crystal & space group & functional & remark & formation energy [eV per atom] & experiment \\
\hline
Li2FeCoO4 & C2/m & r²SCAN & doubtful: it includes the strain energy of another functional's geometry & -1.80 & - \\
CoSi & Fm$\bar{3}$m & MACE-MPA-0 (machine-learned potential) & - & 0.12 & CoSi (P213): formation enthalpy = -0.52 eV/atom (298 K) \\